Calculated properties

| formula | symmetry | case | method | remark | distance from the Ba atom to its nearest neighbour, F (charge -3) [Å] | displacement of the Ba atom from the lattice site (charge -3) [Å] |
|---|---|---|---|---|---|---|
| CaF2 | Fm-3m | Ba on Ca's site | DD-RSH-CAM | this charge state isn't settled | 2.61 | 0.11 |